DFT results

SiCl2 adsorbed on Ir(111), with a quarter layer of O in fcc hollows (2×2), coverage 0.98 per nm², intact by r2SCAN+rVV10 (remark: a bond of the surface opens) -> length of the shortest adsorbate-to-surface Cl-Ir bond 2.46 angstrom, length of the shortest adsorbate-to-surface Si-Ir bond 2.32 angstrom, length of the shortest adsorbate-to-surface Si-O bond 1.61 angstrom, largest Δd(Si-Cl) on adsorption 0.110 angstrom